Simulation summary

We ran PBEsol ΔSCF on r2SCAN+rVV10 geometries on a surface Ru atom (bonded to O and 9 Ru, and to Mo of the adsorbate; 1.1 Å below the adsorbate-free surface's top heavy atom) beside intact adsorbed Mo(C6H6)2 on Ru(0001) with a quarter monolayer of atomic oxygen adsorbed at hcp hollows in a (2×2) arrangement (θ = 0.99 nm⁻²) (remark: its lab check passed, but had no case like this; partly dissociated, with a bond stretched by over 18%; at best metastable, as a reacted form is lower; a bond of the surface opens) and found that its core-level Ru 3d5/2 binding energy (from the Fermi level, calibrated to one measured line) is 280.00 eV and its core-level Ru 3d5/2 binding-energy shift (relative to the substrate's own line) is 0.01 eV.